First-principles data

formula; symmetry; system; functional; remark; result
monoclinic NaTmS2O8; No. 11; -; HISS; -; largest spin moment on one atom 1.978 μB
Mo3Co3Al2; R32; -; EAM (force field); -; bulk modulus 139 GPa
hexagonal Nb4SnC2S; No. 187; neutral Sn vacancy (VSn), pure-element reservoirs, 32-atom supercell; optB88-vdW; doubtful: it includes the strain energy of another functional's geometry; formation energy 1.2 eV
monoclinic Nb4Mo3Ru7; No. 10; Ta at the Mo position (TaMo) (8-fold site), 1 of 6 replaced; r2SCAN; -; "lattice constant a 6.851 Å; lattice constant b 3.009 Å; lattice constant c 10.74 Å; mean distance from the doped site to its 8 nearest neighbours 2.625 Å; change in volume per atom 0.414 %"